* a-Si:H with 10 at.% H (H12Si108 model), reaction Si-H + H2S → Si-SH + H2 of one molecule with one Si-H bond, at one 1.49 Å bond picked for a low transition state, with the attacked Si bonded to 1 H and 3 Si, and the leaving H to 1 Si: transition-state theory on r2SCAN+rVV10 (remark: not checked against measurements; a learned potential made the glass; other bonds change too; some cells of the glass have a lower form; may be several orders of magnitude too high; no tunnelling or back reaction) log10 of the reaction rate per bond in s⁻¹ at 25 °C, in equilibrium with the gas at 1 bar -15.7
* amorphous In2O3, reaction In-O + NH3 → In-NH2 + H-O of one molecule with one In-O bond, at one 2.1 Å bond picked for a low transition state, with the attacked In bonded to 5 O, and the leaving O to 4 In at angles of 109°, 122° and 123° to the bond: transition-state theory on r2SCAN+rVV10 (remark: not checked against measurements; a learned potential made the glass; other bonds change too; may be several orders of magnitude too high; the search is unsure in glasses with a metal; leaves out any barrier to the bond's final parting; includes a lasting rearrangement of the glass; no tunnelling or back reaction) log10 of the reaction rate per bond in s⁻¹ at 25 °C, in equilibrium with the gas at 1 bar -8.1
* ZnSnO3 in non-crystalline form, reaction Sn-O + NH3 → Sn-NH2 + H-O of one molecule with one Sn-O bond, at one 1.96 Å bond picked for a low transition state, with the attacked Sn bonded to 5 O, and the leaving O to 1 Sn and 2 Zn at angles of 110° and 112° to the bond: transition-state theory on r2SCAN+rVV10 (remark: not checked against measurements; a learned potential made the glass; other bonds change too; may be several orders of magnitude too high; the search is unsure in glasses with a metal; rough, as the saddle's unstable mode wasn't resolved; the attacked bond doesn't fully break; includes a lasting rearrangement of the glass; a higher saddle may lie on the way; no tunnelling or back reaction) log10 of the reaction rate per bond in s⁻¹ at 25 °C, in equilibrium with the gas at 1 bar -13.5
* amorphous TiSi2O6, reaction Si-O + H2O → Si-OH + H-O of one molecule with one Si-O bond, at one 1.61 Å bond picked for a low transition state, with the attacked Si bonded to 4 O, and the leaving O to 1 Si and 2 Ti at angles of 111° and 138° to the bond: transition-state theory on r2SCAN+rVV10 (remark: not checked against measurements; a learned potential made the glass; other bonds change too; may be several orders of magnitude too high; the search is unsure in glasses with a metal; the attacked bond doesn't fully break; counted from a lower form of the glass; no tunnelling or back reaction) log10 of the reaction rate per bond in s⁻¹ at 25 °C, in equilibrium with the gas at 1 bar -2.8